## Zn+Si co-substituted GaN in the zinc blende structure (cation site fractions: Zn 25%, Si 25%), no applied stress, one SQS realization with cell contents Ga$_{24}$Zn$_{12}$Si$_{12}$N$_{48}$
r2SCAN results
remark: not checked against measurements
a lattice parameter: 4.433 Å

## amorphous InGaZnO$_{4}$ generated with a cooling rate of 270 K/ps, In atom (bonded to 6 O at 2.08 to 2.31 Å), defect-free, melt-quenched sample 8
r2SCAN with semicore states results
remark: such values missed their lab check, which had only other elements; a learned potential made the glass
¹¹⁵In NQCC (C_Q): -152 MHz

## (111)-cut slab of cubic HfO$_{2}$ (P-43m) with 5 cationic layers and vacuum on both sides, at -1.5% biaxial strain, bare, held to its symmetry
LDA on r2SCAN+rVV10 geometries results
remark: not checked against measurements; keeps its phase only while its symmetry is held
surface energy σ (mean of both faces, relative to the equally strained crystal): 1.28 J/m2
formation energy from unstrained monoclinic (P21/c) bulk: 473.6 meV per cation
vacuum level of the positively polarized surface relative to the negatively polarized surface: -0.07 eV

## gas-phase dissociative ionization e⁻ + GaMeEt → GaEt + CH3⁺ + 2 e⁻
CCSD(T)//ωB97X-D3(BJ) results
remark: not checked against measurements
thermochemical threshold E$_{th}$(0 K): 11.22 eV